Within optB86b-vdW, hexagonal BaPtP (barium platinum phosphide) (space group P-6m2) is found to have a net spin moment of 0.00 Bohr magnetons per atom. Within HSE06, BaF2 (space group P-62m) is found to have a calculated band gap of 8.42 eV. Experimentally, BaF2 (phase not stated) has a band gap of 10.75 eV (4.2 K, direct, from n = 1, 2 exciton series extrapolation, exciton series in ε2). Within r²SCAN+rVV10, orthorhombic BiSbS<sub>2</sub>I<sub>2</sub> (space group Pmc2<sub>1</sub>) is found to have a lowest optical phonon frequency at Γ of 23 cm-1, a highest Γ-point phonon frequency including LO–TO splitting of 321 cm-1 and an average frequency ω<sub>avg</sub> of the polar lattice vibrations of 24 cm-1. Within PBEsol, tetragonal intermetallic Ti<sub>2</sub>ZnAl (space group P4/mmm) is found to have a D<sub>calc</sub> of 5.12 g/cc and a total DOS at the Fermi energy of 0.94 per eV per atom.